Relaxed structures from a DFT study of interstitial H near the interface of ZrO2/SiO2 on Si(001)

They can include metastable forms and reference structures, such as a clean host or a free molecule. Learned potentials proposed many of the starting structures, and made any amorphous part.

A periodic cell (H5O130Si122Zr33, charge +1), relaxed in r2SCAN:
290
Lattice="10.8885 0 0 0 10.8885 0 1.0815 -0.3679 38.1182" pbc="T T T"
O 2.826 2.751 0.171
O 8.281 8.137 0.229
Si 4.01 3.871 0.289
Si 9.431 9.285 0.278
Si 1.565 1.748 0.419
Si 1.967 7.051 0.388
Si 4.06 9.399 0.407
Si 7.169 6.985 0.499
Si 7.486 1.814 0.571
Si 9.153 3.595 0.605
Si 2.791 0.064 1.611
Si 0.206 8.156 1.551
Si 8.451 0.038 1.723
Si 5.645 2.793 1.655
Si 3.001 5.474 1.728
Si 5.591 8.21 1.733
Si 8.274 5.396 1.801
Si 0.067 2.777 1.854
Si 4.234 1.39 2.969
Si 9.744 6.807 2.999
Si 1.491 9.546 2.998
Si 6.988 9.589 3.035
Si 1.524 4.172 3.065
Si 4.304 6.825 3.128
Si 9.746 1.314 3.197
Si 6.889 4.119 3.161
Si 5.585 0.039 4.376
Si 2.886 2.749 4.367
Si 8.309 2.721 4.443
Si 0.174 5.499 4.435
Si 2.869 8.204 4.386
Si 8.351 8.181 4.356
Si 0.214 -0.038 4.492
Si 5.602 5.485 4.531
Si 1.56 1.391 5.782
Si 6.932 1.375 5.773
Si 4.202 4.096 5.789
Si 9.693 4.106 5.772
Si 1.52 6.856 5.776
Si 7.009 6.857 5.8
Si 9.677 9.512 5.779
Si 4.239 9.559 5.758
Si 8.309 0.01 7.107
Si 5.585 2.744 7.124
Si 11.059 2.743 7.134
Si 2.857 5.477 7.128
Si 8.344 5.464 7.149
Si 5.608 8.209 7.138
Si 11.025 8.166 7.141
Si 2.9 0.032 7.15
Si 4.254 1.404 8.509
Si 9.664 1.373 8.466
Si 1.512 4.132 8.501
Si 6.95 4.096 8.474
Si 4.238 6.816 8.479
Si 9.685 6.816 8.528
Si 1.493 9.544 8.46
Si 6.974 9.568 8.503
Si 11.002 -0.013 9.816
Si 8.3 2.729 9.838
Si 2.904 2.798 9.85
Si 5.602 5.449 9.843
Si 2.847 8.176 9.809
Si 5.634 0.057 9.862
Si 11.03 5.455 9.889
Si 8.306 8.185 9.872
Si 1.491 1.393 11.069
Si 4.22 9.569 11.107
Si 9.622 4.096 11.207
Si 1.497 6.845 11.22
Si 6.937 6.811 11.21
Si 9.653 9.537 11.25
Si 6.947 1.42 11.277
Si 4.282 4.125 11.272
Si 2.894 0.096 12.397
Si 10.988 2.645 12.448
Si 5.489 8.145 12.514
Si 2.893 5.524 12.575
Si 8.288 5.472 12.606
Si 11.049 8.209 12.619
Si 8.296 -0.003 12.652
Si 5.651 2.799 12.715
Si 1.523 4.011 13.678
Si 1.601 9.651 13.779
Si 6.644 9.665 13.801
Si 4.23 1.325 13.9
Si 9.711 1.321 13.962
Si 9.704 6.798 13.956
Si 4.119 6.937 14.036
Si 6.985 4.201 14.128
Si 2.594 2.52 15.107
Si 10.967 5.134 15.064
Si 0.499 0.209 15.223
Si 8.703 2.967 15.247
Si 3.185 8.785 15.249
Si 5.798 5.951 15.312
Si 5.002 10.409 15.266
O 6.818 7.264 15.503
O 1.506 1.431 15.646
O 9.932 3.988 15.657
Si 8.396 7.014 15.908
H 0.829 5.792 16.158
O 3.102 3.329 16.413
H 8.365 5.615 16.393
H 5.45 -0.015 16.605
O 8.211 2.195 16.593
O 11.166 10.271 16.62
O 2.423 8.649 16.714
O 5.255 5.593 16.799
O 8.912 7.93 17.149
Si 1.271 9.414 17.605
O 6.574 3.648 17.904
Si 2.69 3.4 17.99
Si 7.927 2.768 18.09
O 1.167 3.974 18.124
Si 5.416 4.744 18.167
O 10.237 5.929 18.156
Si 9.87 7.482 18.401
O 11.233 8.341 18.369
O 9.318 3.503 18.531
O 2.798 1.929 18.62
O 3.924 4.267 18.607
O 2.025 10.333 18.688
Si 10.625 4.471 18.76
O 7.486 1.595 19.082
O 6.012 5.636 19.372
Si 2.156 0.801 19.577
O 9.046 7.703 19.786
O 0.666 1.329 19.966
O 6.745 10.12 20.051
Si 7.619 0.587 20.337
O 10.844 4.665 20.332
O 9.222 0.3 20.461
O 3.037 0.568 20.9
Si 6.446 5.23 20.889
Si 10.48 1.053 21.128
O 7.898 4.574 21.117
Si 9.241 8.015 21.372
Zr 6.031 8.846 21.39
O 5.354 4.177 21.498
O 6.434 6.687 21.609
O 7.18 1.214 21.749
O 10.42 8.992 21.657
O 3.31 5.756 21.752
Zr 9.771 4.467 21.933
O 10.077 2.413 21.975
O 4.188 8.23 21.961
O 2.928 3.136 22.205
O 9.395 6.614 22.218
O 1.591 7.677 22.241
O 7.901 8.619 22.16
Si 3.958 4.364 22.269
O 11.145 0.3 22.402
Si 3.063 7.179 22.47
O 5.39 10.326 22.66
Zr 3.231 1.03 22.837
O 11.355 4.822 23.24
Zr 0.745 9.23 23.221
O 2.637 9.958 23.373
Zr 7.62 6.651 23.464
Zr 6.649 0.86 23.647
O 4.956 1.968 23.696
O 1.683 1.812 23.842
O 3.914 4.581 23.926
O 6.512 5.013 23.943
O 8.907 4.868 24.045
Zr 10.493 1.536 24.062
O 8.473 2.001 24.12
O 3.383 7.196 24.139
O 5.921 7.627 24.167
Zr 1.912 3.83 24.255
Zr 4.476 9.209 24.251
O 11.517 7.833 24.788
O 10.688 10.599 24.843
Zr 10.471 6.028 24.855
O 8.778 7.472 24.91
O 6.293 10.145 24.984
Zr 5.066 5.93 25.111
O 3.774 0.312 25.193
Zr 7.568 3.622 25.17
O 11.038 3.087 25.35
O 1.427 5.467 25.592
O 6.639 1.674 25.671
Zr 4.585 2.206 25.857
O 2.762 3.031 26.015
O 5.636 4.013 26.071
Zr 2.179 7.308 26.157
O 3.764 8.751 26.158
O 6.749 6.263 26.454
O 8.634 9.772 26.645
O 3.8 6.018 26.659
O 9.826 5.996 26.735
Zr 6.836 -0.231 26.89
Zr 8.333 7.595 26.918
Zr 10.552 10.414 26.929
O 1.513 0.788 27.005
O 1.326 9.126 27.021
Zr 3.073 10.463 27.048
O 8.043 3.746 27.075
O 9.963 1.466 27.154
Zr 0.973 2.738 27.263
O 4.76 0.876 27.491
O 6.515 8.821 27.711
Zr 6.538 4.907 28.046
O 1.911 6.853 28.212
O 10.016 7.961 28.155
O 7.316 1.117 28.349
O 10.437 3.926 28.352
O 2.289 3.748 28.47
Zr 8.942 2.477 28.575
O 4.939 3.652 28.602
Zr 3.394 5.458 28.662
O 8.061 6.188 28.704
Zr 9.999 5.873 28.912
O 5.243 6.381 29.016
O 2.848 9.659 29.023
O 10.649 10.345 29.039
Zr 0.879 8.523 29.149
Zr 5.638 1.861 29.379
O 0.889 1.877 29.535
O 7.33 3.452 29.58
Zr 5.801 8.326 29.564
O 5.44 10.495 29.852
O 3.739 1.499 30.048
O 11.079 6.973 30.301
Zr 2.35 2.953 30.383
O 9.265 1.857 30.49
O 2.88 5.11 30.548
O 7.418 8.208 30.567
Zr 3.617 10.354 30.705
Zr 10.905 0.485 30.786
O 9.569 4.658 30.927
O 4.451 8.476 31.103
O 0.992 9.385 31.067
O 5.862 2.493 31.439
Zr 7.938 3.246 31.598
O 1.966 0.894 31.8
O 1.061 3.684 31.879
Si 7.717 8.411 32.142
Si 10.589 4.517 32.16
O 3.528 3.387 32.252
O 7.075 4.95 32.255
Zr 11.18 7.905 32.343
O 9.18 7.863 32.424
O 9.882 0.057 32.488
O 2.426 7.225 32.464
O 7.449 9.957 32.516
Si 4.846 2.601 32.707
Zr 2.534 5.188 32.664
O 7.825 1.707 32.849
O 11.234 5.838 32.817
O 3.198 9.852 32.911
O 6.517 7.592 32.963
Si 8.408 0.236 33.129
O 4.271 1.126 33.103
Si 2.753 0.496 33.187
O 4.737 5.941 33.178
Zr 4.084 7.977 33.189
O 9.761 3.617 33.273
Si 6.384 5.942 33.291
O 5.448 3.324 34.044
O 11.205 8.74 34.154
O 1.917 0.797 34.503
O 2.407 5.205 34.633
O 7.195 5.825 34.702
O 8.257 0.061 34.754
Si 9.977 3.451 34.926
O 3.404 7.613 35.046
O 11.5 2.898 35.276
O 9.248 7.477 35.449
O 8.784 2.518 35.46
O 3.48 2.551 35.531
O 9.64 4.921 35.501
Si 1.946 1.97 35.627
Si 5.107 2.805 35.563
Si 10.741 8.151 35.571
Si 7.803 1.25 35.748
O 6.19 1.578 35.724
Si 8.484 6.064 35.667
Si 2.416 6.456 35.653
O 11.805 6.998 35.962
O 5.424 3.814 36.813
O 10.779 9.242 36.81
O 1.845 1.276 37.094
O 2.836 5.87 37.117
O 7.844 6.002 37.164
O 8.138 0.786 37.254
H 5.785 9.602 37.313
H 10.733 3.658 37.404
O 4.053 7.896 38.07

A periodic cell (H5O130Si122Zr33, net moment 1 μB), relaxed in HSE06:
290
Lattice="10.8885 0 0 0 10.8885 0 1.0815 -0.3679 38.1182" pbc="T T T"
O 2.829 2.737 0.172
O 8.287 8.129 0.228
Si 4.009 3.856 0.301
Si 9.435 9.276 0.284
Si 1.572 1.735 0.43
Si 1.973 7.058 0.389
Si 4.063 9.4 0.43
Si 7.173 6.984 0.509
Si 7.482 1.809 0.589
Si 9.144 3.585 0.63
Si 2.794 0.061 1.633
Si 0.209 8.153 1.558
Si 8.451 0.028 1.725
Si 5.642 2.787 1.67
Si 2.999 5.47 1.724
Si 5.594 8.204 1.744
Si 8.271 5.396 1.812
Si 0.07 2.768 1.856
Si 4.234 1.39 2.988
Si 9.746 6.806 3.007
Si 1.49 9.543 3.01
Si 6.99 9.586 3.042
Si 1.524 4.17 3.067
Si 4.304 6.816 3.132
Si 9.747 1.306 3.199
Si 6.887 4.117 3.17
Si 5.589 0.036 4.384
Si 8.31 2.717 4.441
Si 2.884 2.752 4.374
Si 0.176 5.497 4.438
Si 2.872 8.2 4.388
Si 8.354 8.182 4.361
Si 0.214 -0.04 4.5
Si 5.601 5.482 4.539
Si 1.56 1.392 5.787
Si 6.936 1.374 5.777
Si 4.202 4.096 5.798
Si 9.693 4.104 5.772
Si 1.522 6.856 5.778
Si 7.008 6.862 5.8
Si 9.677 9.512 5.786
Si 4.241 9.558 5.761
Si 2.903 0.035 7.149
Si 8.312 0.011 7.111
Si 5.586 2.741 7.125
Si 11.057 2.745 7.135
Si 2.861 5.483 7.131
Si 8.346 5.472 7.141
Si 5.61 8.211 7.141
Si 11.029 8.167 7.142
Si 4.26 1.398 8.514
Si 9.663 1.379 8.471
Si 1.514 4.134 8.498
Si 6.951 4.108 8.461
Si 4.237 6.824 8.487
Si 9.688 6.819 8.527
Si 1.498 9.545 8.458
Si 6.974 9.57 8.508
Si 11.005 -0.013 9.81
Si 2.907 2.8 9.839
Si 8.295 2.751 9.821
Si 5.605 5.453 9.834
Si 2.853 8.195 9.816
Si 5.637 0.057 9.867
Si 11.037 5.46 9.885
Si 8.311 8.185 9.868
Si 1.502 1.389 11.06
Si 4.248 9.551 11.132
Si 9.632 4.096 11.198
Si 6.934 6.813 11.205
Si 1.5 6.854 11.219
Si 9.65 9.55 11.245
Si 6.965 1.437 11.258
Si 4.282 4.129 11.261
Si 2.913 0.103 12.387
Si 10.999 2.645 12.431
Si 5.54 8.166 12.527
Si 8.269 0.013 12.608
Si 2.906 5.535 12.562
Si 8.296 5.478 12.584
Si 11.038 8.212 12.611
Si 5.643 2.792 12.691
Si 1.533 4.019 13.661
Si 1.617 9.644 13.755
Si 4.237 1.326 13.914
Si 9.714 1.303 13.922
Si 6.817 9.556 13.881
Si 9.694 6.798 13.958
Si 4.151 6.936 14.021
Si 6.992 4.193 14.092
Si 10.956 5.131 15.022
Si 2.598 2.523 15.071
Si 0.511 0.207 15.187
Si 8.711 2.956 15.204
Si 3.232 8.803 15.208
Si 5.06 10.402 15.187
Si 5.795 5.91 15.315
O 1.502 1.437 15.606
O 9.935 3.971 15.619
O 6.798 7.206 15.591
Si 8.393 6.996 15.91
H 0.809 5.764 16.137
O 3.072 3.321 16.407
H 8.417 5.594 16.39
H 5.434 -0.081 16.571
O 8.207 2.205 16.566
O 11.197 10.28 16.601
O 2.474 8.685 16.69
O 5.246 5.499 16.792
O 8.917 7.907 17.163
Si 1.302 9.414 17.566
Si 2.677 3.381 17.975
O 6.562 3.585 17.964
Si 7.939 2.739 18.068
O 1.165 3.965 18.158
Si 5.407 4.69 18.171
O 10.255 5.926 18.191
O 11.266 8.33 18.325
Si 9.9 7.484 18.39
O 9.311 3.5 18.524
O 2.77 1.911 18.612
O 3.915 4.222 18.619
O 2.017 10.311 18.705
Si 10.619 4.458 18.762
O 7.557 1.545 19.065
O 5.996 5.59 19.381
Si 2.138 0.787 19.566
O 9.117 7.724 19.803
O 0.646 1.304 19.976
O 6.751 10.108 20.077
Si 7.623 0.577 20.347
O 10.801 4.626 20.347
O 9.216 0.275 20.546
O 3.013 0.594 20.906
Si 6.42 5.21 20.901
Si 10.486 1.042 21.155
O 7.87 4.568 21.18
Si 9.25 7.997 21.392
Zr 6.036 8.822 21.383
O 5.321 4.177 21.529
O 6.405 6.67 21.617
O 7.148 1.226 21.741
O 3.29 5.775 21.783
O 10.385 8.99 21.776
Zr 9.754 4.456 21.942
O 10.082 2.4 22.009
O 4.197 8.24 21.991
O 2.892 3.165 22.242
O 9.389 6.59 22.232
O 7.886 8.567 22.156
Si 3.931 4.381 22.294
O 1.599 7.715 22.266
O 11.183 0.309 22.425
Si 3.063 7.202 22.493
O 5.456 10.274 22.679
Zr 3.172 1.053 22.827
O 11.317 4.805 23.273
Zr 0.76 9.25 23.259
O 2.662 9.979 23.387
Zr 7.603 6.634 23.459
Zr 6.63 0.868 23.63
O 4.914 1.926 23.68
O 1.664 1.838 23.86
O 3.895 4.593 23.95
O 6.498 5.015 23.968
Zr 10.488 1.555 24.07
O 8.462 2.003 24.132
O 8.886 4.874 24.071
O 3.383 7.215 24.16
O 5.917 7.613 24.192
Zr 1.894 3.846 24.287
Zr 4.488 9.215 24.259
O 11.507 7.847 24.805
Zr 10.455 6.044 24.852
O 8.754 7.455 24.912
O 10.687 10.63 24.859
O 6.274 10.169 25.007
Zr 5.061 5.93 25.131
O 3.756 0.318 25.233
Zr 7.546 3.623 25.176
O 11.041 3.073 25.38
O 6.608 1.693 25.643
O 1.408 5.492 25.586
Zr 4.565 2.193 25.838
O 2.753 3.035 26.026
O 5.621 4.016 26.087
Zr 2.176 7.321 26.164
O 3.743 8.769 26.161
O 6.733 6.274 26.477
O 3.784 6.031 26.661
O 9.819 6.013 26.733
O 8.639 9.776 26.652
Zr 6.849 -0.224 26.889
Zr 8.333 7.591 26.916
Zr 10.556 10.432 26.936
O 1.508 0.789 27.02
O 1.318 9.137 27.032
O 8.022 3.756 27.073
Zr 3.065 10.471 27.061
O 9.965 1.469 27.187
Zr 0.972 2.732 27.285
O 4.747 0.91 27.492
O 6.524 8.847 27.716
Zr 6.533 4.92 28.047
O 1.931 6.88 28.214
O 10.01 7.952 28.16
O 7.296 1.146 28.328
O 10.424 3.931 28.349
O 2.279 3.768 28.475
Zr 8.925 2.495 28.567
O 4.94 3.688 28.631
Zr 3.394 5.472 28.663
O 8.062 6.189 28.697
Zr 9.993 5.879 28.9
O 5.236 6.405 29.006
O 2.827 9.689 29.044
O 10.652 10.345 29.03
Zr 0.864 8.525 29.147
Zr 5.629 1.887 29.366
O 0.908 1.884 29.542
O 7.326 3.459 29.58
Zr 5.801 8.341 29.558
O 5.435 10.506 29.829
O 3.749 1.519 30.052
O 11.078 6.963 30.279
Zr 2.359 2.967 30.377
O 9.266 1.86 30.458
O 2.89 5.111 30.539
O 7.407 8.23 30.559
Zr 3.639 10.374 30.698
Zr 10.905 0.488 30.768
O 9.571 4.643 30.939
O 4.462 8.499 31.089
O 0.937 9.374 31.06
O 5.866 2.499 31.433
Zr 7.939 3.251 31.587
O 1.965 0.877 31.784
O 1.079 3.693 31.865
Si 7.727 8.421 32.129
O 3.534 3.401 32.237
Si 10.602 4.507 32.162
O 7.087 4.941 32.269
Zr 11.177 7.895 32.336
O 2.436 7.225 32.446
O 9.189 7.868 32.388
O 9.892 0.09 32.469
O 7.474 9.963 32.513
Si 4.845 2.607 32.697
Zr 2.539 5.195 32.652
O 7.839 1.717 32.822
O 11.252 5.835 32.794
O 6.536 7.597 32.949
O 3.213 9.855 32.889
Si 8.424 0.253 33.119
O 4.263 1.131 33.072
Si 2.753 0.492 33.173
O 4.757 5.962 33.162
Zr 4.085 7.976 33.168
O 9.796 3.613 33.285
Si 6.4 5.951 33.29
O 5.436 3.314 34.042
O 11.189 8.728 34.136
O 1.924 0.797 34.489
O 2.434 5.23 34.609
O 8.27 0.078 34.741
O 7.206 5.841 34.7
Si 9.997 3.448 34.938
O 3.421 7.63 35.017
O 11.517 2.891 35.29
O 9.262 7.465 35.444
O 3.488 2.531 35.526
O 8.803 2.513 35.452
O 9.64 4.914 35.504
Si 1.958 1.951 35.636
Si 5.112 2.793 35.566
Si 2.441 6.474 35.638
Si 10.749 8.148 35.567
O 6.206 1.577 35.705
Si 8.49 6.062 35.677
Si 7.818 1.254 35.751
O 11.828 7.005 35.93
O 5.425 3.79 36.818
O 10.786 9.225 36.81
O 1.866 1.25 37.092
O 2.856 5.899 37.1
O 7.85 6.007 37.166
O 8.143 0.8 37.255
H 5.787 9.606 37.336
H 10.701 3.635 37.416
O 4.054 7.907 38.082

A periodic cell (H5O130Si122Zr33, net moment 1 μB), relaxed in HSE06:
290
Lattice="10.8885 0 0 0 10.8885 0 1.0815 -0.3679 38.1182" pbc="T T T"
O 2.851 2.73 0.176
O 8.314 8.122 0.237
Si 4.029 3.852 0.308
Si 9.459 9.272 0.295
Si 1.593 1.731 0.437
Si 2 7.056 0.397
Si 7.197 6.981 0.522
Si 4.097 9.394 0.452
Si 7.504 1.803 0.598
Si 9.17 3.578 0.646
Si 2.821 0.058 1.645
Si 0.237 8.15 1.569
Si 8.476 0.022 1.74
Si 5.665 2.783 1.679
Si 3.022 5.464 1.737
Si 8.299 5.392 1.825
Si 5.627 8.198 1.77
Si 0.098 2.762 1.874
Si 4.263 1.385 3.004
Si 9.777 6.8 3.023
Si 1.52 9.537 3.023
Si 1.554 4.162 3.089
Si 4.333 6.806 3.149
Si 7.026 9.578 3.072
Si 9.776 1.298 3.215
Si 6.912 4.112 3.178
Si 5.62 0.032 4.406
Si 2.919 2.745 4.4
Si 8.337 2.714 4.449
Si 2.903 8.195 4.404
Si 8.396 8.171 4.393
Si 0.206 5.493 4.46
Si 0.246 10.84 4.517
Si 5.633 5.472 4.557
Si 1.595 1.378 5.81
Si 6.973 1.374 5.796
Si 4.24 4.088 5.826
Si 9.716 4.097 5.787
Si 7.046 6.842 5.827
Si 1.559 6.853 5.8
Si 4.274 9.548 5.782
Si 9.726 9.503 5.82
Si 8.351 0.01 7.127
Si 11.078 2.732 7.141
Si 2.94 0.022 7.18
Si 5.629 2.736 7.156
Si 2.897 5.481 7.154
Si 8.383 5.456 7.182
Si 5.649 8.199 7.157
Si 11.086 8.163 7.186
Si 4.302 1.388 8.539
Si 9.704 1.364 8.498
Si 1.526 4.127 8.491
Si 6.989 4.089 8.517
Si 4.282 6.818 8.513
Si 1.561 9.533 8.524
Si 7.015 9.566 8.513
Si 9.731 6.816 8.559
Si 2.919 2.798 9.82
Si 5.683 0.035 9.884
Si 11.043 -0.02 9.853
Si 8.338 2.712 9.873
Si 11.083 5.449 9.906
Si 5.639 5.454 9.875
Si 2.941 8.186 9.885
Si 8.351 8.197 9.884
Si 1.556 1.385 11.08
Si 9.682 4.079 11.222
Si 1.569 6.824 11.245
Si 6.98 6.83 11.228
Si 4.355 9.542 11.221
Si 7.018 1.364 11.309
Si 4.272 4.12 11.252
Si 9.694 9.538 11.294
Si 2.962 0.093 12.408
Si 11.076 2.661 12.449
Si 5.589 2.72 12.605
Si 2.967 5.533 12.626
Si 8.345 5.494 12.563
Si 11.092 8.166 12.613
Si 8.311 -0.042 12.722
Si 5.679 8.184 12.654
Si 1.544 4.045 13.729
Si 6.685 4.391 13.788
Si 1.685 9.597 13.751
Si 9.872 1.237 13.913
Si 4.265 1.309 13.947
Si 9.722 6.794 13.98
Si 4.222 6.97 14.075
Si 7.003 9.473 14.185
H 7.71 3.319 14.73
Si 2.627 2.522 15.092
Si 10.955 5.163 15.103
Si 0.614 0.151 15.174
Si 3.276 8.809 15.238
Si 5.099 10.412 15.253
Si 8.988 2.739 15.39
Si 5.782 5.853 15.355
Si 8.24 7.841 15.507
O 1.565 1.398 15.621
O 9.909 4.032 15.747
O 7.041 6.782 15.807
H 0.851 5.801 16.182
O 3.045 3.327 16.44
H 5.381 -0.029 16.647
O 11.229 10.254 16.589
O 8.415 2.039 16.735
O 2.512 8.675 16.717
O 5.116 5.414 16.771
O 8.92 8.079 16.994
Si 1.309 9.377 17.57
O 6.607 3.584 17.792
Si 2.637 3.374 18.003
Si 7.952 2.74 18.125
Si 5.398 4.614 18.136
O 10.092 5.939 18.059
O 1.141 4.027 18.178
Si 9.811 7.525 18.244
O 11.242 8.273 18.257
O 2.669 1.889 18.607
O 9.291 3.526 18.619
O 3.933 4.123 18.659
Si 10.575 4.544 18.742
O 1.98 10.265 18.744
O 7.428 1.648 19.167
O 6.016 5.501 19.34
Si 2.08 0.76 19.581
O 9.043 7.771 19.679
O 0.586 1.266 19.979
O 6.654 10.153 20.076
O 10.778 4.801 20.313
Si 7.544 0.601 20.378
O 9.138 0.291 20.509
O 2.959 0.602 20.924
Si 6.397 5.204 20.884
Si 10.405 1.046 21.144
O 7.841 4.571 21.199
Si 9.216 8.017 21.279
Zr 5.985 8.846 21.387
O 5.297 4.184 21.53
O 6.363 6.685 21.558
O 10.386 8.975 21.662
O 7.118 1.219 21.795
O 3.268 5.784 21.773
Zr 9.746 4.492 21.906
O 10.048 2.433 21.967
O 4.145 8.259 21.972
O 9.34 6.618 22.142
O 7.864 8.594 22.08
O 2.876 3.173 22.254
Si 3.91 4.394 22.295
O 1.558 7.704 22.265
O 11.044 0.298 22.434
Si 3.028 7.208 22.482
O 5.382 10.31 22.69
Zr 3.164 1.054 22.845
Zr 0.698 9.246 23.219
O 11.3 4.821 23.254
Zr 7.59 6.656 23.402
O 2.591 9.984 23.382
Zr 6.593 0.871 23.67
O 4.897 1.961 23.705
O 1.618 1.834 23.824
O 3.868 4.62 23.947
O 8.869 4.899 24.03
O 6.482 5.049 23.95
Zr 10.446 1.563 24.064
O 8.429 2.024 24.133
O 3.355 7.233 24.149
O 5.892 7.64 24.136
Zr 1.868 3.847 24.269
Zr 4.439 9.226 24.25
Zr 10.432 6.05 24.842
O 11.469 7.856 24.787
O 8.722 7.463 24.88
O 10.649 10.643 24.861
O 6.239 10.168 25.021
Zr 5.046 5.959 25.11
O 3.726 0.331 25.208
Zr 7.526 3.649 25.154
O 11.019 3.088 25.368
O 1.385 5.502 25.573
O 6.591 1.703 25.662
Zr 4.549 2.215 25.85
O 2.726 3.038 26.008
O 5.603 4.037 26.061
Zr 2.147 7.331 26.148
O 3.717 8.778 26.154
O 6.705 6.296 26.464
O 3.763 6.046 26.644
O 8.611 9.786 26.648
O 9.789 6.025 26.717
Zr 6.814 -0.22 26.901
Zr 8.31 7.603 26.895
Zr 10.529 10.443 26.928
O 1.484 0.802 27.012
O 1.292 9.147 27.021
Zr 3.037 10.481 27.05
O 8.002 3.773 27.053
O 9.946 1.483 27.183
Zr 0.948 2.744 27.274
O 4.724 0.903 27.483
O 6.507 8.844 27.717
Zr 6.512 4.931 28.029
O 9.988 7.962 28.147
O 1.906 6.889 28.201
O 7.278 1.156 28.332
O 10.403 3.947 28.34
O 2.264 3.775 28.463
Zr 8.902 2.512 28.558
O 4.927 3.679 28.598
Zr 3.367 5.485 28.646
O 8.038 6.202 28.683
Zr 9.969 5.896 28.892
O 5.215 6.404 28.997
O 2.805 9.701 29.031
O 10.632 10.355 29.027
Zr 0.842 8.538 29.139
Zr 5.615 1.897 29.366
O 0.897 1.897 29.538
O 7.31 3.479 29.572
Zr 5.791 8.338 29.559
O 5.418 10.505 29.819
O 3.738 1.527 30.049
O 11.057 6.977 30.27
O 9.252 1.875 30.447
Zr 2.349 2.978 30.371
O 2.881 5.118 30.528
O 7.396 8.234 30.565
Zr 3.623 10.376 30.688
Zr 10.893 0.501 30.762
O 9.561 4.653 30.941
O 4.447 8.501 31.082
O 0.929 9.384 31.053
O 5.858 2.512 31.429
Zr 7.929 3.265 31.582
O 1.955 0.887 31.783
O 1.073 3.705 31.86
Si 7.721 8.434 32.133
O 3.53 3.414 32.234
Si 10.595 4.517 32.161
O 7.085 4.953 32.276
Zr 11.172 7.908 32.336
O 2.432 7.235 32.444
O 9.185 7.886 32.391
O 9.885 0.104 32.463
O 7.467 9.978 32.511
Zr 2.533 5.206 32.649
Si 4.839 2.617 32.698
O 7.835 1.732 32.818
O 11.247 5.846 32.788
O 3.207 9.865 32.882
O 6.533 7.611 32.958
Si 8.418 0.267 33.117
O 4.256 1.142 33.069
Si 2.747 0.502 33.169
O 4.756 5.973 33.165
Zr 4.08 7.986 33.168
O 9.801 3.621 33.29
Si 6.4 5.964 33.299
O 5.436 3.319 34.043
O 11.191 8.731 34.14
O 1.927 0.804 34.492
O 2.436 5.24 34.606
O 8.272 0.089 34.739
O 7.208 5.852 34.709
Si 10.005 3.455 34.943
O 3.421 7.641 35.017
O 11.525 2.897 35.297
O 3.495 2.536 35.532
O 8.811 2.518 35.456
O 9.644 4.92 35.51
O 9.267 7.472 35.453
Si 1.966 1.955 35.643
Si 5.119 2.798 35.571
Si 2.447 6.48 35.642
Si 10.755 8.152 35.574
O 6.216 1.584 35.711
Si 8.495 6.069 35.686
Si 7.827 1.26 35.758
O 11.833 7.006 35.934
O 5.436 3.793 36.823
O 10.801 9.227 36.818
O 1.88 1.252 37.1
O 2.873 5.908 37.101
O 7.862 6.011 37.178
O 8.161 0.804 37.26
H 10.726 3.626 37.43
H 5.825 9.598 37.359
O 4.093 7.897 38.097
